First-principles data

compound & space group & theory & result \\
\hline
U(C$_{2}$O$_{4}$)$_{2}$·2H$_{2}$O & C2/c & HSE06 & calculated band gap 3.17 eV \\
Co$_{2}$LaGeN & Cmcm & r²SCAN & largest atomic moment 1.32 μB; magnetisation 0.00 T; size of the spin polarisation at Fermi level 0.00 %; lead of parallel spins over the best other order -21 meV per magnetic atom \\